## 3C-SiC (F-43m, No. 216), Vac_C-Vac_Si associate, 3C host, spin-1 defect in charge state 0, symmetry close to C_3v
PBEsol on HSE06 geometries results
remark: such values missed their lab check; not corrected for spin contamination
axial ZFS DSS from the spin-spin interaction alone: 1673 MHz
spin-spin ZFS parameter abs(ESS): 0.00 MHz

## quartz (SiO₂) (P3₂21, No. 154), Vac_Si-Hᵢ associate, +1 charge state, S = 1, near-C1 symmetry
r2SCAN on HSE06 geometries results
remark: such values missed their lab check; not corrected for spin contamination; values under 150 MHz may be the supercell's
axial ZFS DSS from the spin-spin interaction alone: 60654 MHz
spin-spin ZFS parameter abs(ESS): 62 MHz

## c-Si, Sn_Si-Vac_Si associate, charge state 0, total spin 1, approximate point group D3d
HSE06 hybrid DFT results
remark: such values missed their lab check; the ground state is unsure; not corrected for spin contamination
axial ZFS DSS from the spin-spin interaction alone: 272 MHz
spin-spin ZFS parameter abs(ESS): 0.00 MHz

## diamond (C), Cl_C, q = 0, S = 3/2, approximately C_2v symmetry
r2SCAN on HSE06 geometries results
remark: such values missed their lab check; the ground state is unsure; not corrected for spin contamination
axial ZFS DSS from the spin-spin interaction alone: 1517 MHz
spin-spin ZFS parameter abs(ESS): 306 MHz